{"compound": "RbInGeBr6", "space_group": "P312, #149", "method": "r2SCAN", "theoretical band gap [eV]": 2.54}
{"compound": "YAu2Ga3", "space_group": "P6/mmm, #191", "method": "PBEsol", "K_0 [GPa]": 103}
{"compound": "ReInAl2", "space_group": "I4/mmm", "system": "on the lattice of MnInAl2", "method": "PBEsol", "average distance from each atom to its closest neighbor [Å]": 2.759, "avg. NN distance at the Re site (12 neighbors) [Å]": 2.807}
{"compound": "LaAsO4", "space_group": "I41/a", "method": "HSE06@PBE", "theoretical lowest direct band-gap energy E_dir [eV]": 6.198}
{"compound": "W2IrNi", "space_group": "P4/mmm, #123", "method": "r2SCAN", "density [g/cc]": 18.29, "average distance from each atom to its closest neighbor [Å]": 2.678, "lattice parameter a [Å]": 3.788, "c-axis lattice parameter [Å]": 3.915, "avg. NN distance at the Ir site (12 neighbors) [Å]": 2.709}
{"compound": "In4As2PSb", "space_group": "I-4", "system": "-1% biaxial strain in the (001) plane", "method": "r2SCAN", "theoretical lowest direct band-gap energy E_dir [eV]": 0.181}
{"compound": "Pb6SnTe7", "space_group": "R-3m", "method": "PBEsol", "theoretical lowest direct band-gap energy E_dir [eV]": 0.513}
{"compound": "Ba2LaNbO6", "space_group": "R-3", "method": "r2SCAN", "density [g/cc]": 6.176, "average distance from each atom to its closest neighbor [Å]": 2.185, "lattice parameter a [Å]": 6.159, "c-axis lattice parameter [Å]": 14.79, "avg. NN distance at the Nb site (6 neighbors) [Å]": 2.005}
{"compound": "B4P3N", "space_group": "Imm2, #44", "method": "rVV10", "electron band mass [m_e]": 0.40}
{"compound": "Pt2CoAl3", "space_group": "P4/mmm, #123", "system": "ε_[110] = +0.75%, uniaxial", "method": "HISS", "DOS within ~0.2 eV of E_F [states/eV per atom]": 0.201}
{"compound": "BaZnAlSi2", "space_group": "I-4m2, #119", "method": "r²SCAN+SOC", "volume per atom [Å^3/atom]": 20.9}
{"compound": "MgV2O6 (magnesium metavanadate)", "space_group": "C2/m, #12", "system": "ε_[100] = -3.6%, uniaxial", "method": "PBEsol", "remark": "doubtful: a label or description may not fit the structure that was computed", "lowest optical phonon frequency at Γ (imaginary shown as negative) [cm⁻¹]": 107.2, "relative permittivity ε_r (electronic contribution, averaged over directions)": 4.233}
{"compound": "CoCuPd8", "space_group": "Cmmm, #65", "system": "P = 6 GPa", "method": "HSE06", "net magnetization [μB/atom]": 0.47}
{"compound": "K5H4I", "space_group": "Immm, #71", "method": "r2SCAN", "volume per atom [Å^3/atom]": 28.6}
{"compound": "TiGeSi2O8", "space_group": "Immm", "system": "-0.8% biaxial strain in the (001) plane", "method": "r2SCAN", "remark": "without LO-TO splitting", "maximum zone-center phonon frequency (no LO-TO splitting) [cm⁻¹]": 921}
{"compound": "IrRuPt2O8", "space_group": "Immm, #71", "method": "r2SCAN", "remark": "doubtful: the cell and its end members may not have kept one structure", "excess enthalpy over a mechanical mixture of Cmmm RuPtO4 and Cmmm IrPtO4 [meV atom⁻¹]": -18.83}